{"formula": "MnCo2GaN", "sg": "No. 123", "xc": "r2SCAN", "Mn magnetic moment [Bohr magnetons]": 2.80, "Co magnetic moment [Bohr magnetons]": 1.05, "Ga magnetic moment [Bohr magnetons]": -0.11}
{"formula": "CsEuBrCl2", "sg": "No. 127", "xc": "r2SCAN+rVV10", "Eu magnetic moment [Bohr magnetons]": 6.85}
{"formula": "Ba3CaRh2O9", "sg": "No. 164", "xc": "r2SCAN", "Rh magnetic moment [Bohr magnetons]": 0.90}
{"formula": "Rb4ScNp3Te8", "sg": "R-3m", "xc": "r2SCAN+rVV10", "Sc magnetic moment [Bohr magnetons]": 0.03, "Np magnetic moment [Bohr magnetons]": 3.85}
{"formula": "PdPtF6", "sg": "No. 14", "xc": "r2SCAN", "Pd magnetic moment [Bohr magnetons]": 1.38, "Pt magnetic moment [Bohr magnetons]": 0.06}
{"formula": "Gd2In", "sg": "No. 194", "xc": "r2SCAN", "In magnetic moment [Bohr magnetons]": -0.14}
{"formula": "Sc3Hf2", "sg": "No. 15", "xc": "r2SCAN", "Hf magnetic moment [Bohr magnetons]": 0.04}
{"formula": "Hf2Fe3Ge", "sg": "No. 194", "xc": "r2SCAN", "Hf magnetic moment [Bohr magnetons]": -0.50, "Fe magnetic moment [Bohr magnetons]": 2.18}
{"formula": "KPdPu2S4", "sg": "No. 63", "xc": "r2SCAN", "Pd magnetic moment [Bohr magnetons]": -0.33, "Pu magnetic moment [Bohr magnetons]": 4.58}
{"formula": "TiNi2Pd6", "sg": "C2/m", "xc": "r2SCAN", "Ti magnetic moment [Bohr magnetons]": -0.16, "Ni magnetic moment [Bohr magnetons]": 0.80}
{"formula": "Ti3Mn4Ge4", "sg": "No. 71", "xc": "r2SCAN", "Mn magnetic moment [Bohr magnetons]": 2.91}
{"formula": "Na2AlCrF8", "sg": "Cmmm", "xc": "r2SCAN+U", "Cr magnetic moment [Bohr magnetons]": 2.36}
{"formula": "RbMo2PoO8", "sg": "No. 15", "xc": "r2SCAN", "Mo magnetic moment [Bohr magnetons]": 0.20, "Po magnetic moment [Bohr magnetons]": 0.04}
{"formula": "Tl3CuZn2F9", "sg": "No. 12", "xc": "r2SCAN", "Cu magnetic moment [Bohr magnetons]": 0.77}
{"formula": "Li2AgNiF6", "sg": "P1", "xc": "r2SCAN+U", "Ag magnetic moment [Bohr magnetons]": -0.56, "Ni magnetic moment [Bohr magnetons]": 1.71}
{"formula": "Ca2CeMoO6", "sg": "No. 14", "xc": "r2SCAN+U", "Ce magnetic moment [Bohr magnetons]": 0.12, "Mo magnetic moment [Bohr magnetons]": 1.09}
{"formula": "C6H20CuN4O6", "sg": "No. 2", "xc": "r2SCAN+rVV10", "Cu magnetic moment [Bohr magnetons]": 0.64}
{"formula": "NiB2S4O16", "sg": "No. 15", "xc": "r2SCAN+U", "Ni magnetic moment [Bohr magnetons]": 1.76}
{"formula": "CrCo2ZnN", "sg": "P4/mmm", "xc": "r2SCAN", "Cr magnetic moment [Bohr magnetons]": 1.85, "Co magnetic moment [Bohr magnetons]": 0.97, "Zn magnetic moment [Bohr magnetons]": -0.06, "N magnetic moment [Bohr magnetons]": -0.10}
{"formula": "Na2PaSb2Se6", "sg": "C2/m", "xc": "r2SCAN+rVV10", "Pa magnetic moment [Bohr magnetons]": 0.98}
{"formula": "K2CuCl2F2", "sg": "No. 64", "xc": "r2SCAN", "Cu magnetic moment [Bohr magnetons]": 0.68, "Cl magnetic moment [Bohr magnetons]": 0.07, "F magnetic moment [Bohr magnetons]": 0.07}
{"formula": "Co2FeO4", "sg": "No. 74", "xc": "r2SCAN+U", "Fe magnetic moment [Bohr magnetons]": 3.98}
{"formula": "TlCoPaS3", "sg": "No. 63", "xc": "r2SCAN", "Co magnetic moment [Bohr magnetons]": 1.71, "Pa magnetic moment [Bohr magnetons]": -0.55}
{"formula": "NaYbCu2F8", "sg": "No. 97", "xc": "r2SCAN", "Yb magnetic moment [Bohr magnetons]": -0.95, "Cu magnetic moment [Bohr magnetons]": 0.76, "F magnetic moment [Bohr magnetons]": 0.05}
{"formula": "Rb4Ac3PuTe8", "sg": "No. 166", "xc": "r2SCAN+rVV10", "Pu magnetic moment [Bohr magnetons]": 5.00}
{"formula": "Na2CuVF7", "sg": "No. 62", "xc": "r2SCAN+U", "Cu magnetic moment [Bohr magnetons]": -0.76, "V magnetic moment [Bohr magnetons]": 1.51}
{"formula": "CsZn2NpCl8", "sg": "No. 148", "xc": "r2SCAN+rVV10", "Np magnetic moment [Bohr magnetons]": 3.70}
{"formula": "TiNbVAl", "sg": "No. 216", "xc": "r2SCAN", "Ti magnetic moment [Bohr magnetons]": -0.81, "Nb magnetic moment [Bohr magnetons]": -0.38, "V magnetic moment [Bohr magnetons]": 2.10}
{"formula": "NiRhPt6", "sg": "No. 123", "xc": "r2SCAN", "Ni magnetic moment [Bohr magnetons]": 1.03, "Rh magnetic moment [Bohr magnetons]": 1.01}
{"formula": "Rb3Sr2NpO6", "sg": "No. 12", "xc": "r2SCAN", "Np magnetic moment [Bohr magnetons]": 1.86}
{"formula": "TlGdP2S6", "sg": "No. 4", "xc": "r2SCAN+rVV10", "Gd magnetic moment [Bohr magnetons]": 7.00}
{"formula": "CuPuCl6", "sg": "C2/m", "xc": "r2SCAN+U+rVV10", "Cu magnetic moment [Bohr magnetons]": -0.59, "Pu magnetic moment [Bohr magnetons]": 3.88}